Relaxed structures from a DFT study of interstitial Fe in Ta2O5 (C2/c)

They can include metastable forms and reference structures, such as a clean host or a free molecule. Learned potentials proposed many of the starting structures, and made any amorphous part.

A periodic cell (FeO50Ta20, charge +2, atomic moments summing to 3.9 μB), relaxed in r2SCAN with forces of up to 0.18 eV/Å left:
71
Lattice="6.4114 -7.3006 0.0282 -7.7548 -2.4335 5.341 -5.068 -7.3006 -5.3974" pbc="T T T"
Ta -0.812 -13.435 -4.119
O -5.417 -6.788 -4.066
Ta -3.629 -10.926 -3.994
Ta -3.604 -6.201 -3.939
O -1.8 -14.946 -3.388
O -1.785 -10.071 -3.393
O -4.299 -9.443 -2.882
O 2.102 -11.888 -2.816
O -0.778 -12.414 -2.58
O -7.189 -10.006 -2.584
O -0.775 -7.543 -2.565
O -3.291 -11.817 -2.049
O 3.114 -9.357 -1.977
O -3.284 -6.948 -2.022
Ta -7.849 -8.518 -1.473
Ta -4.226 -13.375 -1.37
Ta -1.443 -10.918 -1.448
O -6.088 -7.785 -1.387
Ta -1.437 -6.036 -1.444
O -6.098 -12.74 -1.3
O 0.333 -10.218 -1.335
Ta -4.314 -8.493 -1.297
O 0.329 -5.323 -1.329
Ta 2.116 -10.879 -1.203
Ta 2.088 -6.044 -1.221
O -8.863 -11.814 -0.751
O -2.488 -14.245 -0.73
O -2.47 -9.375 -0.721
O 3.962 -6.921 -0.686
O -2.462 -4.503 -0.705
O -4.94 -14.912 -0.173
O -4.982 -10.002 -0.199
O 1.452 -7.575 -0.155
O -4.99 -5.135 -0.198
O 1.441 -2.709 -0.183
O -7.815 -14.269 0.111
O -1.546 -11.891 0.119
O -7.853 -9.464 0.108
O -1.444 -7.01 0.126
O -1.439 -2.145 0.144
O -10.361 -10.125 0.627
O -3.97 -7.643 0.648
O -4.113 -12.553 0.688
O 2.476 -5.194 0.676
O -3.957 -2.788 0.66
Fe -6.134 -13.544 0.772
Ta -8.532 -10.952 1.22
Ta -2.1 -8.507 1.204
Ta -8.563 -6.094 1.219
Ta -2.08 -3.659 1.232
O -0.346 -9.263 1.307
O -6.797 -6.806 1.283
O -6.731 -11.695 1.361
Ta -4.929 -10.819 1.439
Ta 1.416 -8.557 1.413
Ta -5.023 -6.113 1.352
O -0.326 -4.382 1.355
O -3.14 -10.068 1.97
O -9.571 -7.645 1.953
O -3.132 -5.21 1.958
O -5.698 -9.407 2.503
O 0.736 -7.03 2.481
O -5.644 -4.605 2.482
O -2.121 -7.577 2.795
O -8.559 -5.117 2.775
O -4.636 -6.95 3.334
O -4.635 -2.077 3.33
Ta -2.858 -6.042 3.802
Ta -2.774 -10.916 3.942
O -1.003 -10.221 4.013
Ta -5.643 -3.635 4.043

A periodic cell (FeO50Ta20, charge +5, net moment 3 μB), relaxed in HSE06 with forces of up to 0.14 eV/Å left:
71
Lattice="6.4114 -7.3006 0.0282 -7.7548 -2.4335 5.341 -5.068 -7.3006 -5.3974" pbc="T T T"
Ta -0.815 -13.447 -4.07
Ta -3.609 -10.88 -4.002
O -5.401 -6.776 -4.048
Ta -3.59 -6.325 -3.854
O -1.795 -14.932 -3.353
O -1.778 -10.069 -3.367
O 1.979 -11.733 -3.066
O -4.265 -9.412 -2.885
O -7.201 -10.02 -2.619
O -0.82 -7.545 -2.611
O -0.807 -12.426 -2.548
O -3.304 -11.814 -2.084
O 3.107 -9.355 -1.988
O -3.344 -6.902 -2.018
Ta -7.833 -8.584 -1.489
Ta -1.407 -6.03 -1.459
Ta -4.125 -13.369 -1.407
Ta -1.441 -10.921 -1.435
O -6.095 -7.836 -1.366
O 0.341 -10.264 -1.313
Ta -4.33 -8.554 -1.256
O 0.343 -5.338 -1.317
Ta 2.132 -10.858 -1.189
Ta 2.097 -6.06 -1.162
O -6.077 -12.809 -1.107
O -2.568 -14.308 -0.701
O -8.867 -11.846 -0.743
O -2.467 -9.373 -0.704
O 4.006 -6.888 -0.661
O -2.469 -4.502 -0.728
O -4.962 -5.167 -0.266
O -4.98 -10.026 -0.178
O 1.453 -2.706 -0.199
O 1.486 -7.547 -0.106
O -5.103 -14.792 -0.042
O -1.696 -11.934 0.098
O -7.846 -9.519 0.095
O -1.451 -6.994 0.11
O -1.439 -2.135 0.13
O -7.638 -14.141 0.247
O -10.365 -10.107 0.591
O -3.967 -7.64 0.649
O -3.979 -2.787 0.595
Fe -6.044 -13.442 0.668
O -4.285 -12.588 0.692
O 2.563 -5.144 0.659
Ta -8.527 -10.977 1.199
Ta -2.082 -8.465 1.186
Ta -8.55 -6.125 1.245
Ta -2.032 -3.645 1.184
O -6.699 -11.811 1.31
O -0.344 -9.245 1.285
O -6.796 -6.794 1.273
Ta -5.025 -6.107 1.294
Ta 1.406 -8.574 1.437
O -0.303 -4.356 1.366
Ta -4.907 -10.742 1.51
O -3.147 -10.05 1.981
O -9.628 -7.643 1.972
O -3.083 -5.21 1.987
O -5.609 -4.618 2.432
O -5.743 -9.405 2.533
O 0.711 -7.042 2.501
O -2.098 -7.575 2.81
O -8.588 -5.11 2.754
O -4.609 -6.952 3.344
O -4.636 -2.099 3.301
Ta -2.919 -6.07 3.729
Ta -2.745 -10.892 3.941
O -0.978 -10.245 3.998
Ta -5.631 -3.678 3.996

A periodic cell (FeO50Ta20, charge +4, net moment 2 μB), relaxed in HSE06 with forces of up to 0.16 eV/Å left:
71
Lattice="6.4114 -7.3006 0.0282 -7.7548 -2.4335 5.341 -5.068 -7.3006 -5.3974" pbc="T T T"
Ta -0.807 -13.43 -4.083
Ta -3.621 -10.887 -3.993
O -5.408 -6.781 -4.044
Ta -3.602 -6.283 -3.878
O -1.791 -14.926 -3.367
O -1.785 -10.067 -3.368
O 2.021 -11.76 -3.014
O -4.275 -9.421 -2.873
O -0.807 -12.423 -2.552
O -7.204 -10.011 -2.623
O -0.809 -7.547 -2.605
O -3.308 -11.822 -2.078
O 3.104 -9.352 -1.979
O -3.331 -6.909 -2.024
Ta -7.838 -8.572 -1.492
Ta -1.413 -6.042 -1.46
Ta -4.146 -13.391 -1.413
Ta -1.448 -10.921 -1.437
O -6.096 -7.829 -1.366
O 0.334 -10.273 -1.305
Ta -4.326 -8.531 -1.261
O 0.34 -5.341 -1.315
O -6.073 -12.804 -1.152
Ta 2.126 -10.894 -1.241
Ta 2.098 -6.049 -1.17
O -2.55 -14.296 -0.708
O -8.869 -11.841 -0.74
O -2.471 -9.373 -0.706
O 4 -6.889 -0.664
O -2.469 -4.51 -0.729
O -4.978 -10.009 -0.172
O -4.955 -5.16 -0.236
O 1.45 -2.699 -0.184
O -5.068 -14.811 -0.06
O 1.486 -7.55 -0.118
O -1.684 -11.927 0.099
O -7.856 -9.508 0.089
O -1.456 -7.007 0.108
O -1.443 -2.141 0.123
O -7.638 -14.157 0.229
O -10.369 -10.098 0.597
O -3.97 -2.791 0.6
Fe -6.027 -13.439 0.652
O -4.292 -12.595 0.698
O -3.966 -7.637 0.652
O 2.546 -5.147 0.662
Ta -8.521 -10.979 1.202
Ta -2.087 -8.482 1.193
Ta -8.548 -6.126 1.24
Ta -2.059 -3.65 1.186
O -6.718 -11.777 1.334
O -0.342 -9.243 1.286
O -6.788 -6.78 1.284
Ta -5.008 -6.1 1.324
Ta 1.423 -8.588 1.414
O -0.317 -4.351 1.358
Ta -4.933 -10.76 1.497
O -3.154 -10.058 1.976
O -9.598 -7.648 1.97
O -3.089 -5.21 1.995
O -5.731 -9.396 2.531
O 0.724 -7.048 2.484
O -5.613 -4.612 2.456
O -8.592 -5.111 2.75
O -2.109 -7.577 2.803
O -4.638 -2.093 3.302
O -4.605 -6.95 3.354
Ta -2.889 -6.072 3.771
Ta -2.763 -10.899 3.938
O -0.99 -10.25 3.996
Ta -5.635 -3.663 4.016

A periodic cell (FeO50Ta20, charge +3, net moment 5 μB), relaxed in HSE06 with forces of up to 0.26 eV/Å left:
71
Lattice="6.4114 -7.3006 0.0282 -7.7548 -2.4335 5.341 -5.068 -7.3006 -5.3974" pbc="T T T"
Ta -0.795 -13.438 -4.114
O -5.383 -6.745 -4.056
Ta -3.595 -10.919 -3.997
Ta -3.558 -6.265 -3.909
O -1.778 -14.942 -3.374
O -1.754 -10.066 -3.393
O 2.088 -11.832 -2.89
O -4.247 -9.433 -2.879
O -0.776 -12.411 -2.594
O -7.18 -10.01 -2.603
O -0.786 -7.545 -2.597
O -3.278 -11.826 -2.057
O 3.143 -9.365 -1.983
O -3.285 -6.928 -2.028
Ta -7.828 -8.542 -1.483
Ta -1.398 -6.028 -1.456
Ta -4.177 -13.374 -1.362
Ta -1.416 -10.926 -1.448
O -6.07 -7.827 -1.385
O 0.364 -10.26 -1.34
Ta -4.297 -8.518 -1.287
O 0.361 -5.352 -1.336
O -6.077 -12.806 -1.221
Ta 2.151 -10.891 -1.209
Ta 2.12 -6.064 -1.209
O -8.839 -11.829 -0.754
O -2.505 -14.279 -0.714
O -2.445 -9.381 -0.718
O 3.996 -6.925 -0.674
O -2.438 -4.507 -0.71
O -4.949 -10.003 -0.186
O -4.94 -5.149 -0.213
O 1.482 -2.713 -0.179
O 1.489 -7.564 -0.126
O -4.987 -14.832 -0.048
O -7.802 -14.256 0.123
O -1.545 -11.912 0.095
O -7.843 -9.483 0.091
O -1.425 -7.006 0.104
O -1.419 -2.145 0.136
O -10.34 -10.117 0.6
O -3.944 -7.643 0.637
O -3.938 -2.785 0.632
O -4.09 -12.529 0.685
O 2.508 -5.192 0.671
Fe -6.188 -13.484 0.78
Ta -8.509 -10.955 1.203
Ta -2.061 -8.486 1.181
Ta -8.556 -6.09 1.222
Ta -2.047 -3.649 1.218
O -6.691 -11.695 1.328
O -0.319 -9.241 1.295
O -6.785 -6.783 1.263
Ta -5.014 -6.124 1.326
Ta 1.442 -8.561 1.42
O -0.298 -4.35 1.359
Ta -4.858 -10.797 1.457
O -3.105 -10.054 1.977
O -9.562 -7.649 1.967
O -3.095 -5.209 1.968
O -5.669 -9.423 2.522
O 0.76 -7.055 2.525
O -5.606 -4.623 2.461
O -2.098 -7.576 2.779
O -8.546 -5.114 2.762
O -4.604 -6.96 3.321
O -4.613 -2.101 3.315
Ta -2.855 -6.062 3.765
Ta -2.741 -10.921 3.946
O -0.967 -10.258 4.012
Ta -5.611 -3.672 4.015

A periodic cell (FeO50Ta20, charge +2, net moment 4 μB), relaxed in HSE06 with forces of up to 0.32 eV/Å left:
71
Lattice="6.4114 -7.3006 0.0282 -7.7548 -2.4335 5.341 -5.068 -7.3006 -5.3974" pbc="T T T"
Ta -0.744 -13.366 -4.074
O -5.376 -6.758 -4.045
Ta -3.574 -10.965 -3.928
Ta -3.621 -6.042 -3.947
O -1.755 -14.927 -3.369
O -1.753 -10.051 -3.374
O 2.163 -11.876 -2.798
O -4.245 -9.445 -2.844
O -7.151 -9.976 -2.6
O -0.72 -7.539 -2.558
O -0.742 -12.41 -2.527
O -3.255 -11.815 -2.02
O 3.171 -9.364 -1.996
O -3.232 -6.939 -2.01
Ta -7.764 -8.494 -1.48
O -6.074 -12.678 -1.381
Ta -1.398 -10.906 -1.423
Ta -1.457 -6.105 -1.427
Ta -4.308 -13.352 -1.309
O 0.378 -10.226 -1.337
Ta -4.249 -8.513 -1.277
O -6.022 -7.786 -1.336
O 0.39 -5.367 -1.315
Ta 2.158 -10.879 -1.249
Ta 2.205 -6.164 -1.221
O -2.42 -14.243 -0.705
O -8.853 -11.804 -0.697
O -2.421 -9.366 -0.679
O 3.993 -6.948 -0.657
O -2.412 -4.518 -0.688
O -4.913 -14.857 -0.16
O -4.917 -9.991 -0.163
O -4.923 -5.102 -0.16
O 1.462 -7.595 -0.145
O 1.441 -2.726 -0.146
O -7.842 -14.321 0.118
O -1.428 -11.871 0.129
O -7.857 -9.454 0.08
O -1.419 -7.025 0.141
O -1.42 -2.165 0.104
O -3.93 -12.503 0.639
O -10.353 -10.073 0.649
O -3.919 -7.62 0.662
O 2.49 -5.212 0.715
O -3.917 -2.761 0.664
Ta -8.552 -6.122 1.107
Ta -8.462 -10.956 1.235
Ta -2.063 -3.648 1.236
O -6.699 -11.638 1.316
Ta -2.067 -8.533 1.269
Ta -4.923 -10.953 1.394
O -0.299 -9.212 1.367
Ta 1.476 -8.524 1.442
O -6.722 -6.693 1.377
Ta -4.844 -6.069 1.362
O -0.292 -4.328 1.355
O -3.095 -10.065 1.998
O -9.5 -7.625 1.958
O -3.127 -5.181 1.994
O -5.589 -9.459 2.519
O 0.803 -7.03 2.547
O -5.631 -4.639 2.644
O -8.545 -5.111 2.747
O -2.137 -7.546 2.811
O -4.587 -2.07 3.334
O -4.639 -6.954 3.387
Fe -6.907 -6.003 3.408
Ta -2.745 -10.906 3.933
O -0.956 -10.257 4.039
Ta -2.784 -6.071 3.962
Ta -5.547 -3.503 4.174

A periodic cell (FeO50Ta20, charge +1, net moment 3 μB), relaxed in HSE06 with forces of up to 0.27 eV/Å left:
71
Lattice="6.4114 -7.3006 0.0282 -7.7548 -2.4335 5.341 -5.068 -7.3006 -5.3974" pbc="T T T"
Ta -0.774 -13.408 -4.122
O -5.392 -6.771 -4.051
Ta -3.609 -10.946 -3.989
Ta -3.599 -6.174 -3.938
O -1.769 -14.946 -3.386
O -1.773 -10.072 -3.387
O 2.1 -11.834 -2.883
O -4.262 -9.46 -2.857
O -0.775 -12.424 -2.575
O -7.179 -10.011 -2.609
O -0.815 -7.545 -2.578
O -3.264 -11.822 -2.048
O 3.145 -9.388 -1.997
O -3.296 -6.939 -2.032
Ta -7.83 -8.531 -1.486
O -6.044 -12.714 -1.414
Ta -1.421 -10.936 -1.441
O -6.062 -7.84 -1.378
Ta -1.415 -6.053 -1.441
Ta -4.192 -13.373 -1.317
O 0.356 -10.258 -1.327
Ta -4.284 -8.516 -1.285
O 0.351 -5.375 -1.344
Ta 2.134 -10.927 -1.243
Ta 2.133 -6.059 -1.246
O -2.44 -14.273 -0.72
O -8.86 -11.818 -0.745
O -2.446 -9.391 -0.708
O 3.978 -6.945 -0.672
O -2.448 -4.518 -0.713
O -4.952 -10.022 -0.184
O -4.935 -5.154 -0.195
O 1.477 -2.703 -0.156
O -4.944 -14.898 -0.136
O 1.478 -7.561 -0.134
O -7.835 -14.314 0.109
O -1.479 -11.911 0.106
O -7.867 -9.475 0.083
O -1.449 -7.024 0.113
O -1.443 -2.163 0.118
Fe -6.052 -13.274 0.616
O -10.375 -10.098 0.617
O -3.946 -7.654 0.647
O -3.943 -2.784 0.637
O -3.951 -12.541 0.669
O 2.483 -5.2 0.684
Ta -8.56 -10.948 1.21
Ta -2.089 -8.518 1.228
Ta -8.515 -6.107 1.228
Ta -2.089 -3.667 1.226
O -0.324 -9.223 1.316
O -6.738 -6.79 1.289
O -0.317 -4.345 1.325
O -6.773 -11.598 1.415
Ta -4.916 -10.897 1.42
Ta 1.449 -8.538 1.414
Ta -4.964 -6.111 1.366
O -3.116 -10.067 1.981
O -9.545 -7.641 1.961
O -3.123 -5.208 1.969
O -5.627 -9.435 2.526
O 0.793 -7.062 2.541
O -5.625 -4.611 2.487
O -2.114 -7.565 2.791
O -8.522 -5.129 2.769
O -4.61 -6.949 3.332
O -4.612 -2.108 3.325
Ta -2.771 -10.936 3.932
Ta -2.801 -6.053 3.875
O -0.994 -10.259 4.008
Ta -5.632 -3.649 4.036

A periodic cell (FeO50Ta20, net moment 2 μB), relaxed in HSE06:
71
Lattice="6.4114 -7.3006 0.0282 -7.7548 -2.4335 5.341 -5.068 -7.3006 -5.3974" pbc="T T T"
Ta -0.796 -13.403 -4.127
O -5.418 -6.783 -4.054
Ta -3.623 -10.954 -3.973
Ta -3.638 -6.146 -3.914
O -1.779 -14.941 -3.379
O -1.808 -10.079 -3.375
O 2.128 -11.896 -2.791
O -4.293 -9.474 -2.846
O -0.775 -12.425 -2.575
O -7.193 -10.009 -2.605
O -0.818 -7.554 -2.558
O -3.268 -11.819 -2.033
O 3.141 -9.381 -1.969
O -3.299 -6.976 -2.013
Ta -7.845 -8.525 -1.476
O -6.087 -12.694 -1.396
Ta -1.448 -10.953 -1.43
O -6.072 -7.842 -1.364
Ta -1.451 -6.07 -1.422
Ta -4.223 -13.382 -1.285
O 0.333 -10.245 -1.344
Ta -4.304 -8.547 -1.263
Ta 2.107 -6.07 -1.254
O 0.323 -5.387 -1.33
Ta 2.107 -10.893 -1.2
O -2.432 -14.269 -0.719
O -8.886 -11.829 -0.745
O -2.453 -9.402 -0.689
O 3.967 -6.944 -0.668
O -2.458 -4.522 -0.691
O -4.946 -10.05 -0.177
O -4.956 -5.139 -0.165
O -4.951 -14.891 -0.149
O 1.466 -7.568 -0.123
O 1.452 -2.707 -0.139
O -7.826 -14.297 0.126
O -1.451 -11.924 0.115
O -7.9 -9.463 0.088
O -1.467 -7.038 0.128
O -1.455 -2.168 0.122
O -10.403 -10.1 0.615
Fe -5.966 -13.268 0.735
O -3.893 -12.573 0.67
O -3.961 -7.662 0.662
O 2.469 -5.202 0.693
O -3.956 -2.784 0.657
Ta -8.62 -10.935 1.22
Ta -2.117 -8.547 1.247
Ta -8.52 -6.123 1.24
Ta -2.1 -3.67 1.232
O -6.849 -11.604 1.33
O -0.342 -9.234 1.327
O -6.735 -6.81 1.304
O -0.333 -4.36 1.34
Ta -4.959 -10.955 1.436
Ta 1.422 -8.518 1.442
Ta -4.97 -6.114 1.384
O -3.115 -10.079 2.004
O -9.551 -7.653 1.968
O -3.135 -5.212 1.977
O 0.767 -7.061 2.541
O -5.639 -4.617 2.508
O -5.671 -9.472 2.553
O -2.133 -7.571 2.801
O -8.524 -5.137 2.782
O -4.628 -6.962 3.338
O -4.629 -2.107 3.333
Ta -2.781 -10.934 3.931
Ta -2.806 -6.055 3.88
O -1.005 -10.253 4.019
Ta -5.642 -3.649 4.057

A periodic cell (FeO50Ta20, charge +6), relaxed in HSE06 with forces of up to 0.16 eV/Å left:
71
Lattice="6.4114 -7.3006 0.0282 -7.7548 -2.4335 5.341 -5.068 -7.3006 -5.3974" pbc="T T T"
Ta -0.865 -13.524 -4.054
O -5.4 -6.729 -4.095
Ta -3.584 -10.863 -4.003
Ta -3.565 -6.4 -3.813
O -1.764 -10.074 -3.362
O -1.81 -14.954 -3.315
O 1.987 -11.729 -3.092
O -4.254 -9.391 -2.907
O -0.763 -12.413 -2.588
O -7.2 -10.026 -2.608
O -0.833 -7.529 -2.605
O -3.285 -11.815 -2.102
O 3.114 -9.372 -1.998
O -3.357 -6.909 -1.985
Ta -7.848 -8.603 -1.463
Ta -4.149 -13.329 -1.4
Ta -1.437 -10.919 -1.437
O -6.109 -7.843 -1.373
Ta -1.398 -6.024 -1.434
O 0.342 -10.265 -1.299
O 0.352 -5.337 -1.309
O -6.09 -12.841 -1.152
Ta -4.356 -8.581 -1.243
Ta 2.12 -6.037 -1.176
Ta 2.137 -10.816 -1.103
O -2.608 -14.324 -0.687
O -8.836 -11.86 -0.735
O -2.469 -9.386 -0.705
O 4.032 -6.867 -0.661
O -2.459 -4.481 -0.713
O -4.972 -5.174 -0.281
O -4.992 -10.047 -0.184
O 1.465 -2.724 -0.22
O 1.513 -7.521 -0.083
O -5.111 -14.778 0.032
O -1.719 -11.956 0.084
O -7.834 -9.527 0.122
O -1.457 -6.993 0.125
O -1.423 -2.086 0.122
O -7.592 -14.039 0.315
O -10.353 -10.136 0.58
O -3.98 -7.653 0.645
O -3.98 -2.762 0.615
Fe -6.106 -13.534 0.684
O -4.336 -12.598 0.661
O 2.608 -5.14 0.658
Ta -8.489 -10.986 1.222
Ta -2.109 -8.466 1.188
Ta -8.568 -6.135 1.232
Ta -1.974 -3.582 1.156
O -0.371 -9.256 1.277
O -6.825 -6.823 1.257
Ta -5.068 -6.129 1.27
O -6.691 -11.814 1.368
O -0.281 -4.345 1.366
Ta -4.937 -10.768 1.516
Ta 1.348 -8.548 1.455
O -3.067 -5.187 1.912
O -3.156 -10.062 1.978
O -9.674 -7.643 1.985
O -5.589 -4.631 2.417
O -5.741 -9.41 2.539
O 0.686 -7.045 2.521
O -8.587 -5.112 2.742
O -2.11 -7.593 2.828
O -4.584 -6.933 3.318
O -4.638 -2.107 3.298
Ta -2.882 -5.974 3.597
Ta -2.719 -10.87 3.897
O -0.955 -10.246 3.979
Ta -5.613 -3.7 3.991

A periodic cell (FeO50Ta20, charge +6, net moment 2 μB), relaxed in HSE06 with forces of up to 0.23 eV/Å left:
71
Lattice="6.4114 -7.3006 0.0282 -7.7548 -2.4335 5.341 -5.068 -7.3006 -5.3974" pbc="T T T"
Ta -0.827 -13.461 -4.069
O -5.402 -6.76 -4.05
Ta -3.572 -10.861 -4.009
Ta -3.576 -6.376 -3.885
O -1.763 -10.068 -3.366
O -1.801 -14.917 -3.326
O 2.005 -11.743 -3.063
O -4.261 -9.407 -2.904
O -0.759 -12.404 -2.566
O -7.175 -10.035 -2.594
O -0.84 -7.519 -2.63
O -3.267 -11.816 -2.089
O 3.106 -9.376 -1.996
O -3.351 -6.916 -2.033
Ta -7.814 -8.598 -1.493
Ta -4.081 -13.35 -1.386
Ta -1.422 -10.916 -1.435
O -6.085 -7.838 -1.36
Ta -1.43 -6.033 -1.445
O 0.361 -10.26 -1.329
Ta -4.332 -8.572 -1.259
O 0.324 -5.355 -1.324
Ta 2.078 -6.069 -1.154
O -6.085 -12.803 -1.113
Ta 2.153 -10.783 -1.034
O -8.863 -11.851 -0.751
O -2.564 -14.311 -0.697
O -2.458 -9.379 -0.708
O 4.007 -6.887 -0.661
O -2.47 -4.489 -0.689
O -4.978 -5.167 -0.282
O -4.967 -10.048 -0.177
O 1.458 -2.725 -0.225
O -5.118 -14.799 -0.059
O 1.487 -7.552 -0.09
O -1.697 -11.933 0.103
O -7.842 -9.512 0.105
O -1.464 -6.996 0.115
O -1.438 -2.129 0.141
O -7.637 -14.122 0.233
Fe -6.081 -13.429 0.569
O -10.356 -10.14 0.568
O -3.974 -7.651 0.645
O -4.291 -12.605 0.679
O 2.58 -5.143 0.65
O -3.982 -2.761 0.665
Ta -8.509 -10.973 1.194
Ta -2.1 -8.469 1.185
Ta -8.568 -6.104 1.247
Ta -1.962 -3.641 1.196
O -6.696 -11.813 1.289
O -0.358 -9.25 1.288
O -6.83 -6.814 1.262
Ta -5.071 -6.128 1.261
O -0.262 -4.372 1.388
Ta -4.912 -10.748 1.522
Ta 1.356 -8.523 1.49
O -3.147 -10.061 1.995
O -9.722 -7.602 1.989
O -3.069 -5.208 1.97
O -5.601 -4.628 2.406
O -5.749 -9.416 2.54
O 0.67 -7.015 2.513
O -2.103 -7.59 2.819
O -8.587 -5.111 2.767
O -4.637 -6.957 3.315
O -4.635 -2.094 3.309
Ta -2.964 -6.07 3.666
Ta -2.724 -10.875 3.942
O -0.965 -10.248 4.007
Ta -5.616 -3.698 3.977

A periodic cell (FeO50Ta20, charge +6, net moment 4 μB), relaxed in HSE06 with forces of up to 0.15 eV/Å left:
71
Lattice="6.4114 -7.3006 0.0282 -7.7548 -2.4335 5.341 -5.068 -7.3006 -5.3974" pbc="T T T"
Ta -0.804 -13.454 -4.068
O -5.395 -6.786 -4.044
Ta -3.602 -10.91 -3.944
Ta -3.588 -6.34 -3.848
O -1.79 -10.08 -3.361
O -1.789 -14.919 -3.346
O 1.985 -11.747 -3.056
O -4.266 -9.42 -2.88
O -7.44 -10.022 -2.598
O -0.807 -7.56 -2.599
O -0.792 -12.432 -2.534
O -3.299 -11.841 -2.077
O 3.129 -9.362 -1.979
O -3.327 -6.909 -2.014
Ta -1.388 -6.054 -1.465
Ta -4.132 -13.39 -1.377
Ta -1.42 -10.944 -1.427
Ta -7.792 -8.507 -1.419
O -6.05 -7.84 -1.358
O 0.347 -10.253 -1.315
O 0.346 -5.331 -1.313
Ta 2.124 -10.864 -1.209
Ta -4.282 -8.582 -1.235
Ta 2.109 -6.026 -1.178
O -6.061 -12.81 -1.1
O -2.555 -14.319 -0.668
O -8.877 -11.864 -0.715
O -2.451 -9.379 -0.693
O 4.006 -6.884 -0.654
O -2.447 -4.499 -0.683
O -4.951 -5.168 -0.276
O -4.965 -10.043 -0.175
O 1.402 -2.797 -0.205
O 1.465 -7.542 -0.146
O -5.099 -14.797 -0.029
O -1.691 -11.936 0.113
O -7.82 -9.518 0.12
O -1.436 -7 0.121
O -1.432 -2.117 0.17
O -7.632 -14.138 0.252
O -10.36 -10.122 0.581
O -3.983 -2.786 0.572
Fe -6.038 -13.445 0.679
O -4.27 -12.598 0.706
O -3.946 -7.647 0.662
O 2.552 -5.159 0.673
Ta -2.046 -3.663 1.136
Ta -8.506 -10.985 1.199
Ta -2.048 -8.475 1.195
O -6.685 -11.81 1.327
O -0.315 -9.245 1.29
O -6.79 -6.788 1.274
Ta -8.544 -6.112 1.287
Ta -5.012 -6.115 1.279
Ta 1.436 -8.555 1.366
Ta -4.889 -10.744 1.528
O -0.335 -4.337 1.45
O -3.126 -10.056 2.001
O -9.62 -7.64 1.996
O -3.081 -5.217 1.988
O -5.591 -4.634 2.443
O -5.726 -9.395 2.532
O 0.746 -7.138 2.57
O -2.073 -7.58 2.826
O -8.56 -5.109 2.799
O -4.591 -6.952 3.348
O -4.526 -2.167 3.296
Ta -2.887 -6.079 3.723
Ta -2.73 -10.878 3.962
O -0.95 -10.246 4.019
Ta -5.664 -3.816 4.067

A periodic cell (FeO50Ta20, charge +4, net moment 4 μB), relaxed in HSE06 with forces of up to 0.15 eV/Å left:
71
Lattice="6.4114 -7.3006 0.0282 -7.7548 -2.4335 5.341 -5.068 -7.3006 -5.3974" pbc="T T T"
Ta -0.805 -13.438 -4.083
Ta -3.612 -10.897 -3.991
O -5.396 -6.783 -4.031
Ta -3.592 -6.309 -3.822
O -1.778 -14.93 -3.352
O -1.773 -10.071 -3.36
O 2.07 -11.84 -2.887
O -4.266 -9.431 -2.866
O -0.791 -12.423 -2.556
O -7.193 -10.011 -2.597
O -0.796 -7.558 -2.592
O -3.295 -11.827 -2.076
O 3.111 -9.362 -1.97
O -3.31 -6.942 -1.999
Ta -7.843 -8.562 -1.472
Ta -4.177 -13.36 -1.407
Ta -1.429 -10.928 -1.431
O -6.091 -7.838 -1.351
Ta -1.392 -6.032 -1.441
O -6.072 -12.78 -1.299
O 0.347 -10.277 -1.296
O 0.36 -5.347 -1.308
Ta 2.142 -10.905 -1.195
Ta -4.327 -8.559 -1.243
Ta 2.125 -6.05 -1.176
O -2.574 -14.311 -0.685
O -8.861 -11.844 -0.742
O -2.463 -9.39 -0.696
O 4.01 -6.903 -0.66
O -2.445 -4.517 -0.704
O -4.977 -10.035 -0.165
O -4.95 -5.166 -0.199
O 1.463 -2.702 -0.177
O 1.503 -7.554 -0.108
O -5.114 -14.786 -0.007
O -1.663 -11.942 0.1
O -7.84 -9.516 0.104
O -1.435 -7.012 0.12
O -1.427 -2.144 0.141
O -7.663 -14.169 0.217
O -10.356 -10.103 0.613
O -3.946 -2.796 0.637
Fe -6.07 -13.448 0.745
O -4.272 -12.583 0.698
O -3.958 -7.657 0.656
O 2.549 -5.159 0.669
Ta -8.539 -10.969 1.21
Ta -2.069 -8.483 1.194
Ta -8.548 -6.137 1.236
Ta -2.047 -3.644 1.215
O -6.708 -11.809 1.327
O -0.328 -9.254 1.294
O -6.793 -6.803 1.289
Ta -5.011 -6.131 1.343
Ta 1.431 -8.583 1.423
O -0.302 -4.355 1.353
Ta -4.893 -10.766 1.516
O -3.137 -10.069 1.983
O -9.586 -7.668 1.983
O -3.092 -5.214 1.984
O -5.73 -9.417 2.536
O 0.74 -7.067 2.511
O -5.618 -4.628 2.462
O -2.117 -7.601 2.808
O -8.589 -5.123 2.753
O -4.598 -6.962 3.344
O -4.626 -2.102 3.317
Ta -2.846 -6.047 3.752
Ta -2.745 -10.917 3.949
O -0.979 -10.257 4.007
Ta -5.622 -3.675 4.013
